With DFT (r2SCAN), we obtain for a Ga atom (bonded to 4 O; 3.02 Å from the defect) at an O vacancy holding one H (charge -1; as H on metal; the missing O was bonded to 2 In and 1 Ga; nearest metals Ga at 1.5 Å, In at 2.0 Å, In at 2.4 Å, Ga at 3.0 Å and Ga at 3.4 Å) in amorphous In-Ga oxide (In:Ga = 1:2) (remark: such values missed their lab check; a learned potential made the glass; metals trap two of the electrons, and in HSE06 such forms are almost never as stable as charge +1) a ⁷¹Ga NMR quadrupolar coupling parameter C_Q of -14.4 MHz and an electric field gradient asymmetry parameter of 0.69.

Calculations on a Zn atom (bonded to 4 O; 3.26 Å from the defect) at interstitial H (charge -1; as a hydroxyl; nearest metals In at 2.6 Å, Zn at 2.6 Å, In at 2.7 Å, Zn at 2.7 Å and In at 2.8 Å) in amorphous In-Ga-Zn oxide (In:Ga:Zn = 5:1:6) with LAK on r2SCAN geometries (remark: such values missed their lab check; a learned potential made the glass; the structure isn't a minimum in HSE06; it may ionize in a larger cell; metals trap two of the electrons, and in HSE06 such forms are almost never as stable as charge +1) yield a ⁶⁷Zn quadrupole coupling constant (C_Q) of -22.1 MHz.

Calculations on the Si(OH)2F–F molecule in an aqueous medium (initial state, bond at the dash not yet attacked) with ωB97M-V/SMD//B3LYP-D4 yield a Wiberg bond order between the central Si and the leaving F of 0.64, an IAO charge on the central Si atom of 2.09 e, an IAO charge on the leaving F of -0.58 e, a HOMO energy level (E_HOMO) of -12.436 eV and an E_LUMO (possibly a diffuse state) of 0.574 eV.

With ωB97X-D3(BJ), we obtain for gaseous c-C4F8 (name: octafluorocyclobutane) a partial charge per F atom (Hirshfeld) of -0.06 e and a partial charge per C atom (Hirshfeld) of 0.11 e.

Calculations on an O atom (bonded to 2 In and 1 Zn; 3.32 Å from the defect) at interstitial H (charge +1; as a hydroxyl; nearest metals Zn at 2.3 Å, In at 2.5 Å, Zn at 2.8 Å, In at 2.9 Å and Zn at 3.1 Å) in amorphous phase of InGaZnO4 (270 K/ps quench) with LAK on r2SCAN geometries (remark: such values missed their lab check; a learned potential made the glass) yield a C_Q(¹⁷O) of 4.73 MHz.

Calculations on the surface reaction Si2H6_ads → SiH3SiH2_ads + H_ads on Ru(0001) with 11.8 × 10¹⁴ cm⁻² of preadsorbed Si (cell cross-section 1.02 nm^2) with harmonic transition-state theory on r2SCAN+rVV10//rev-vdW-DF2 (remark: the same calculation in rev-vdW-DF2 missed its lab check on clean surfaces' barriers; the surface itself rearranges; the layer rearranges into a lower form than its reference; the layer has a lower arrangement that the search missed) yield a log10 of the reverse rate coefficient in s⁻¹ per surface site at 300 °C, for unit coverages of the reacting species of -3.8.

With ωB97M-V without VV10//ωB97X-D3(BJ), we obtain for gaseous MgMe2 (name: dimethylmagnesium) (remark: not checked against measurements) a mean static electronic polarizability ⟨α⟩ of 8.41 Å^3.

With LC-ωPBE-D3(BJ)/SMD//B3LYP-D4, we obtain for the aqueous cleavage of the In-O bond of In(OH)2(H2O)-OZn(OH)(H2O)2 (a cluster model of an oxide of In, Ga, Zn or Sn, such as IGZO or ITO) by oxalic acid (with 3 extra explicit water molecules and 1 M etchant, route where the new group first attaches to the metal) (remark: this method missed its lab check; includes the metal's uptake of water; the metal may hold too few waters; forms with a further bridge, which can be much lower, were left out) a free energy of the pre-reaction complex with respect to the isolated reactants at 25 °C of -70.3 kJ mol⁻¹, a Gibbs free energy of the first transition state (In-O bond formation) relative to the separated reactants at 25 °C of -49.6 kJ mol⁻¹, a Gibbs free energy of the first intermediate (bond intact, new non-water ligand on the metal) relative to the separated reactants at 25 °C of -74.9 kJ mol⁻¹, a Gibbs energy at 25 °C of the second transition state, where the indium–oxygen bond forms, referenced to infinitely separated reactants of -54.4 kJ mol⁻¹, a relative Gibbs energy ΔG of INT2 (bond uncleaved, incoming non-water group bound to the metal, 25 °C, separated reactants as zero) of -95.0 kJ mol⁻¹ and a Gibbs free energy of TS3 (In-O bond cleavage) relative to the separated reactants at 25 °C of -57.1 kJ mol⁻¹.

Calculations on the oxidation of the Si–C bond in SiF3-CH3 (a cluster model of a low-k organosilicate dielectric) by aqueous H2O2 (microsolvated by 3 additional H2O, c(etchant) = 1 mol/L, oxidation in multiple steps) with LC-ωPBE-D3(BJ)/SMD//B3LYP-D4 (remark: this method missed its lab check; the change with temperature is unreliable) yield a log₁₀(k_TST/s⁻¹) per bond (80 °C, [etchant] = 1 M) of -12.7.

With hybrid DFT (HSE06), we obtain for near-interfacial oxygen vacancy in the Al2O3/Si(001) system (d = 1.4 Å into a-Al2O3 from interface #1, Si(001) (upper face)/Al2O3, site CN = 2 (Al) + 1 (Si)) (remark: one site in one model; a nearby site is lower; a lower state of another sort isn't counted; this method missed its lab check; includes rebonding) a configuration-coordinate difference ΔQ between the +1 and 0 charge states of 8.1 amu^½ Å.

With rev-vdW-DF2//r2SCAN+rVV10, we obtain for the etch reaction CaF2(s) + 2 Hhfac(g) → Ca(hfac)2(g) + 2 HF(g) of CaF2(s) in Fm-3m (remark: only r2SCAN+rVV10 has a lab check's verdict) a net reaction energy per atom removed of 2.64 eV.

With DFT (r2SCAN), we obtain for iron incorporated on the gallium sublattice in alpha-gallium(III) oxide in R-3c (remark: this charge state isn't settled) a nearest-neighbor Fe-O distance (charge state +1) of 1.83 Å and an off-centre displacement of the Fe atom at charge +1 of 0.06 Å.

Calculations on an In atom (neighbours O at 2.08, 2.11, 2.11, 2.14 and 2.34 Å; nearest metal In at 3.30 Å; 2.76 Å from the defect) at interstitial H (charge +1; as a hydroxyl; nearest metals Ga at 2.4 Å, In at 2.7 Å, In at 2.8 Å, Ga at 2.9 Å and Zn at 3.0 Å) in non-crystalline In–Ga–Zn oxide with [In]:[Ga]:[Zn] = 2:1:1 with LAK ΔSCF on r2SCAN geometries (remark: not checked against measurements; a learned potential made the glass; without the cell's charged background, about 0.2 eV higher per unit of positive charge) yield an In 3d core-level binding energy shift relative to the In average in the defect-free film of -0.05 eV.

Calculations on interstitial H in a stack of monoclinic HfO2(010) between TiN(001) electrodes with 7.5 more O per nm² (10.9 Å from the electrode's outer plane at interface 1, in the monoclinic HfO2, 9.4×10¹³ per cm²) with LAK (remark: one site in one model) yield a stable charge state for E_F at the electrode Fermi level of 1 e, a Bader charge transfer from defect to electrode, in electrons gained by the electrode of 0.37 and a Bader charge of the H atom of 0.59 e.

With r2SCAN with semicore states, we obtain for an O atom (bonded to 4 Zn at 1.91 to 1.99 Å) in non-crystalline In–Ga–Zn oxide with [In]:[Ga]:[Zn] = 1:3:6 (undefected host, quenched structure no. 1) (remark: such values missed their lab check; a learned potential made the glass) a C_Q(¹⁷O) of 2.74 MHz.

With CCSD(T)//ωB97X-D3(BJ), we obtain for the gas-phase dissociative ionization e⁻ + SiHMe2Cl → SiHMeCl⁺ + CH3 + 2 e⁻ (remark: not checked against measurements) a thermochemical reaction threshold ΔE(0 K) of 11.17 eV.

Calculations on L12 lanthanum tristannide in Pm-3m with RPBE (remark: not checked against measurements; the lattice has imaginary phonons at 295 K in one or more functionals) yield a Fermi surface area (both spin channels included) of 30.7 Å⁻², an average Fermi velocity of 9.15 ×10⁵ m/s and an electronic density of states at the Fermi energy, N(E_F) of 0.693 states/(eV atom).

Calculations on the gas-phase reaction InMeCl2 → InCl2 + Me with a collision-limit estimate on ωB97M-V//PBE0-D3(BJ) (remark: not checked against measurements) yield a log10 of the upper limit to the high-pressure-limit rate constant (s⁻¹) at 200 °C of -11.3, a log10 of the upper limit to the high-pressure-limit rate constant (s⁻¹) at 300 °C of -6.1 and a log10 of the upper limit to the high-pressure-limit rate constant (s⁻¹) at 400 °C of -2.5.

With r2SCAN+rVV10, we obtain for Cl-covered Cu(111) at a coverage of 18.2 Cl atoms/nm², starting from the clean surface (0.66 nm^2 surface supercell) (remark: a rebuilt layer, which a real surface needn't reach; from a provisional projection; r2SCAN+rVV10's magnetism here may be an artefact) an initial (pre-modification) average ICOHP of the surviving Cu–Cu back bonds of a lifted surface Cu that gains 3 Cl from the added atoms of -0.92 eV and an average ICOHP of the intact back bonds to Cu after modification, for a lifted surface Cu atom bonded to 3 added Cl of -0.46 eV.

With LAK on r2SCAN geometries, we obtain for an O atom (bonded to 1 In, 1 Ga and 1 Zn at 1.83 to 2.05 Å) in non-crystalline In–Ga–Zn oxide with [In]:[Ga]:[Zn] = 4:2:3 (undefected host, quenched structure no. 2) (remark: such values missed their lab check; a learned potential made the glass) a C_Q(¹⁷O) of 3.73 MHz.

With ωB97X-D3(BJ), we obtain for gaseous HfMe2⁻ (doublet, anion of: dimethylhafnium) a zero-point energy of 1.765 eV.

Calculations on a single H2 molecule in an interstitial position in amorphous 5:1 In-Zn oxide (averaged over sites lining the voids) with r2SCAN + transition-state theory (remark: a learned potential made the glass; not checked against measurements) yield a log10 of the lowest-barrier hop's rate per second, charge 0, H2 moving to another site, at 100 °C of 0.2, a log10 of the lowest-barrier hop's rate per second, charge 0, H2 moving to another site, at 250 °C of 3.7 and a log10 of the lowest-barrier hop's rate per second, charge 0, H2 moving to another site, at 400 °C of 5.6.

Calculations on Cu3SbS4 in Pmn21 (DFT structure at the r2SCAN level, a axis longest and c shortest) with DFT (r2SCAN) (remark: its Fermi surface is small, so slight doping could change this greatly; it has a gap, or nearly one, in some functional, so may be no metal) yield a ballistic conductance per unit area across the (111) plane of 0.00497 ×10¹⁵ S/m².

With optB88-vdW//r2SCAN+rVV10, we obtain for the reaction Mo(CO)6 → Mo(CO)5* + CO at a full inhibitor layer of trimethoxy(phenyl)silane (bound by SiPh(OMe)3 + H* → SiC8H11O2* + CH4O; 2.1 per nm²) on a-SiO2 (4.1 OH/nm²) (simulation cell cross-section 1.45 nm²) (remark: not checked against measurements; one patch of a glass that a learned potential made; the slab has a lower form) an energy of the adsorbed products relative to the separated reactants of 1.10 eV and a ΔE, separated reactants → separated products of 0.55 eV.